[a photodiode's simulation (drift-diffusion, with HSE06's gap and carriers and r2SCAN+rVV10's spectrum)] CaGeTe2 in R-3m, wavelength: 940, thickness: 800, diameter: 10, bias: 2.8, gap: HSE06, bands: hse06: QE at 940 nm = 0.00 %, η × f_3dB = 0.00 GHz
[a photodiode's simulation (drift-diffusion, with HSE06's gap and carriers and r2SCAN+rVV10's spectrum)] Ag2HgSiTe3Se in P1, wavelength: 940, thickness: 600, diameter: 5, bias: 1.2, gap: HSE06, bands: hse06: QE at 940 nm = 0.00 %, η × f_3dB = 0.00 GHz